Calculated properties

With PBE+D3(BJ), we obtain for I4 Zr1 [C2/c] (under biaxial strain of -2.25% in the (001) plane) a longest distance from Zr to its first shell of neighbours of 3.012 Å and a strain normal to the (001) plane of 1.000 %.
Calculations on Lu1 Zr1 [Cm] (uniaxially strained by -2.4% along [010]) with DFT (PBEsol) yield a longest distance from Zr to its first shell of neighbours of 3.367 Å and a mean transverse strain of 0.532 %.
Calculations on Hf3 S6 Se2 Zr1 [Pm] (under biaxial strain of +4.5% in the (001) plane) with PBE+D3(BJ) yield a longest distance from Zr to its first shell of neighbours of 2.720 Å and a strain normal to the (001) plane of -2.043 %.
Calculations on O6 Pb1 Sn1 Zr2 [Pmm2] (uniaxially strained by +0.75% along [010]) with DFT (PBE) yield a longest distance from Zr to its first shell of neighbours of 2.366 Å and a mean transverse strain of -0.287 %.
Calculations on Hf1 Si4 Ti1 Zr2 [Pm] (under biaxial strain of -1% in the (001) plane) with r2SCAN meta-GGA yield a longest distance from Zr to its first shell of neighbours of 2.945 Å and a strain normal to the (001) plane of 0.520 %.
Calculations on Hf1 O8 Si2 Zr1 [C222] (uniaxially strained by -1% along [100]) with DFT (PBE) yield a longest distance from Zr to its first shell of neighbours of 2.192 Å and a mean transverse strain of 0.335 %.
With DFT (PBEsol), we obtain for ordered Zr0.5Ti0.5Si2 [Amm2] (P = 4 GPa) a longest distance from Zr to its first shell of neighbours of 2.960 Å and a change in volume of -2.758 %.
Calculations on Hf2 O8 Ti1 Zr1 [Pmm2] (under biaxial strain of -1% in the (001) plane) with DFT (PBE) yield a longest distance from Zr to its first shell of neighbours of 2.150 Å and a strain normal to the (001) plane of 1.578 %.
With r2SCAN meta-GGA, we obtain for Hf1 N3 Ti1 Zr1 [C2/m] (under biaxial strain of -0.5% in the (001) plane) a longest distance from Zr to its first shell of neighbours of 2.288 Å and a strain normal to the (001) plane of 0.390 %.
With DFT (PBEsol), we obtain for C4 Ca1 Zr1 [P-1] a longest distance from Zr to its first shell of neighbours of 2.538 Å.
With DFT (PBEsol), we obtain for Hf2 Nb1 O8 Zr1 [Amm2] (uniaxially strained by +1.5% along [100]) a longest distance from Zr to its first shell of neighbours of 2.355 Å and a mean transverse strain of -0.500 %.
With r2SCAN meta-GGA, we obtain for O9 Pb3 Ti1 Zr2 [Pm] (under biaxial strain of +0.8% in the (010) plane) a longest distance from Zr to its first shell of neighbours of 2.298 Å and a strain normal to the (010) plane of -0.592 %.
With DFT (PBE), we obtain for ZrMoSi4 [P2] (-0.8% uniaxial strain along [001]) a longest distance from Zr to its first shell of neighbours of 3.322 Å and a mean transverse strain of 0.160 %.
With DFT (PBE), we obtain for Mo1 Si8 Ti2 Zr1 [C222] (uniaxially strained by -3.6% along [001]) a longest distance from Zr to its first shell of neighbours of 2.873 Å and a mean transverse strain of 0.643 %.
With DFT (PBEsol), we obtain for C1 Hf2 N6 Zr5 [Cm] (under biaxial strain of -1.2% in the (001) plane) a longest distance from Zr to its first shell of neighbours of 2.322 Å and a strain normal to the (001) plane of 0.876 %.
Calculations on Ge1 Hf2 Si3 Zr2 [Pm] (under biaxial strain of +1.2% in the (001) plane) with DFT (PBEsol) yield a longest distance from Zr to its first shell of neighbours of 2.973 Å and a strain normal to the (001) plane of -1.066 %.